First-principles data

## Sc2Pt4AlGe [Amm2]
MACE-MPA-0 (machine-learned potential) results
formation energy from the elements: -1.07 eV/atom

## PtPd12Bi3 [P4/mmm]
optB88-vdW results
DOS within ~0.4 eV of EF: 0.771 states/eV per atom

## CaMg4Rh [Pmma], neutral Mg-on-Rh antisite, 24-atom cell
r²SCAN+SOC results
DOS within ~0.4 eV of EF: 0.522 states/eV per atom

## NiGe [P6/mmm], (10-10) slab, 10.0 Å film
LDA results
remark: doubtful: it includes the strain energy of another functional's geometry
E_surf: 1.69 J m⁻²

## LaZn2In, (001)-cut slab, about 8 Å thick (on the ordered crystal's own axes), with Cd for the outermost In
HSE06 results
work function φ: 3.62 eV

## NiAu2Sb6 [P-31m], (11-20) surface, 6.8 Å film
optB88-vdW results
remark: doubtful: it includes the strain energy of another functional's geometry
E_surf: 0.61 J m⁻²

## Co2AlSi2 [P-3m1], Ge substituting for Co, 1 in 12
BLYP results
remark: doubtful: it includes the strain energy of another functional's geometry
substitution energy: 3.47 eV

## ordered InP0.8As0.2 [I-4], (100) slab, 14.0 Å film
PET-OMat-S (machine-learned potential) results
E_surf: 0.73 J m⁻²